DFT results

Compound  Space group  Method  Volume [Å³/atom]
Hg2Cd2S3Se  Pmm2  MACE-MPA-0 (machine-learned potential)  27.7
Pb4S3Te  C2/c  PET-OMat-S (machine-learned potential)  29.1